tetragonal Ta₃Mo₄ (#139)
functional: DFT-PBEsol
remark: without LO-TO splitting
ω_max(Γ): 272 cm-1

rhombohedral Ga₄B₃N₆As (#160)
functional: PET-OMat-S (machine-learned potential)
remark: without LO-TO splitting
ω_max(Γ): 1110 cm-1